We ran r2SCAN meta-GGA on a (100)-oriented surface of zhangpeishanite (BaFCl) (4.3 Å film) and found that its conduction band minimum below the vacuum level is 1.2 eV. When a freestanding sheet of 2H-GaS (1 layer) is calculated with DFT-LDA, the conduction band minimum below the vacuum level is 3.9 eV. When a freestanding sheet of BiSbI6 (R3, No. 146) (1 layer) is calculated with HSE06@PBE, the conduction band minimum below the vacuum level is 3.7 eV. We ran revTPSS on ordered Cd0.5Hg0.5Te(11-20) surface (R3m, No. 160) (9.4 Å film) and found that its conduction band minimum below the vacuum level is 4.1 eV. We ran DFT-LDA on the (111) surface of Cs2GeCl6 (Fm-3m) (5.7 Å film) and found that its conduction band minimum below the vacuum level is 4.4 eV. We ran r2SCAN meta-GGA on Ga2CO(11-20) surface (R3m, No. 160) (6.6 Å film) and found that its conduction band minimum below the vacuum level is 5.0 eV. We ran HSEsol on a neutral missing zirconium atom in a sheet of Hf2ZrS6 (36-atom cell) and found that its conduction band minimum below the vacuum level is 5.0 eV. When a sheet of ZrPCl (P3m1) (2 layers) is calculated with PBE+D3(BJ) (remark: doubtful), the conduction band minimum below the vacuum level is 3.8 eV. We ran r2SCAN meta-GGA on ordered Ge0.75Sn0.25(11-20) surface (P3m1, No. 156) (4.2 Å film, hydrogen-capped) and found that its conduction band minimum below the vacuum level is 2.7 eV. We ran HSE06+D3(BJ) on ordered In0.25Ga0.5Al0.25Sb(11-20) surface (P3m1, No. 156) (8.8 Å film) and found that its conduction band minimum below the vacuum level is 3.7 eV. We ran HSE06@PBE on a (0001) slab of SiO2 (about 7 Å thick, with S for the outermost O) and found that its conduction band minimum below the vacuum level is 3.8 eV. We ran DFT-LDA on a (11-20) slab of K2PtC2 (about 10 Å thick (on the ordered crystal's own axes), with Cs for the outermost K) and found that its conduction band minimum below the vacuum level is 1.4 eV. We ran DFT-LDA on a freestanding sheet of CdI2-type HfSe2 (1 layer) and found that its conduction band minimum below the vacuum level is 5.3 eV. When a freestanding sheet of rhombohedral BN (4 layers) is calculated with rev-vdW-DF2 (remark: doubtful), the conduction band minimum below the vacuum level is 1.6 eV. In experiments on BN (cubic, F-43m), the electron affinity is -0.3 eV. When Ni2O3(0001) surface (R-3c, No. 167) (6.6 Å film) is calculated with DFT (PBE), the conduction band minimum below the vacuum level is 5.3 eV. When β-Si3N4(0001) surface (7.3 Å film) is calculated with PBE0@PBE, the conduction band minimum below the vacuum level is 3.0 eV. Measurements on Si3N4 (amorphous) find an electron affinity of 2.1 eV. We ran DFT-LDA on a neutral missing selenium atom in a sheet of GaSe (64-atom cell) and found that its conduction band minimum below the vacuum level is 4.6 eV. We ran DFT (PBE) on a (11-20) slab of LuScSbBi (about 9 Å thick, with As for the outermost Bi) and found that its conduction band minimum below the vacuum level is 4.0 eV. When a freestanding sheet of ordered TiS1.5Se0.5 (Cm, No. 8) (2 layers) is calculated with PBE+D3(BJ) (remark: doubtful), the conduction band minimum below the vacuum level is 5.9 eV. When ordered Sn0.5Si0.5O2(110) surface (I41/amd, No. 141) (7.0 Å film) is calculated with DFT (PBEsol), the conduction band minimum below the vacuum level is 6.2 eV. We ran optB88-vdW on the (110) surface of zinc-blende SiGe (F-43m) (5.9 Å film, hydrogen-capped) and found that its conduction band minimum below the vacuum level is 3.2 eV. We ran DFT-LDA on ordered Ga0.5Al0.5As0.5Sb0.5(11-20) surface (P3m1, No. 156) (4.2 Å film) and found that its conduction band minimum below the vacuum level is 4.0 eV. When Li2ZnGeO4(010) surface (C2/m, No. 12) (4.4 Å film) is calculated with PBE+D3, the conduction band minimum below the vacuum level is 3.6 eV. When NaBiS2(11-20) surface (R-3m, No. 166) (12.2 Å film) is calculated with DFT (PBE), the conduction band minimum below the vacuum level is 3.2 eV. We ran HSE06@PBE on HfSiO4(010) surface (Cmmm, No. 65) (6.5 Å film) and found that its conduction band minimum below the vacuum level is 4.6 eV. When the (11-20) surface of InAl2BP4 (P3m1) (7.5 Å film) is calculated with PBEsol+D3, the conduction band minimum below the vacuum level is 4.0 eV. When ordered PbSe0.5Te0.5(001) surface (P-1, No. 2) (14.5 Å film) is calculated with DFT (PBEsol), the conduction band minimum below the vacuum level is 3.6 eV. When a freestanding sheet of MoSTe is calculated with HSE06 hybrid DFT (remark: doubtful), the conduction band minimum below the vacuum level is 3.3 eV. We ran DFT (PBEsol) on GeTi2O6(001) surface (C2, No. 5) (5.9 Å film) and found that its conduction band minimum below the vacuum level is 3.6 eV. We ran vdW-DF-cx on a freestanding sheet of α-SnO (3 layers) and found that its conduction band minimum below the vacuum level is 3.7 eV. Measurements on SnO (P4/nmm) find an electron affinity of 3.8 eV (printed film about 4 nm thick, UPS). We ran WC on the (10-10) surface of CdS (P63mc) (10.9 Å film) and found that its conduction band minimum below the vacuum level is 4.6 eV. Measurements on CdS (wurtzite, P63mc) find an electron affinity of 4.73 eV. When ordered In0.4Ga0.2Al0.4As(11-20) surface (R3m, No. 160) (8.4 Å film) is calculated with DFT-LDA, the conduction band minimum below the vacuum level is 4.1 eV.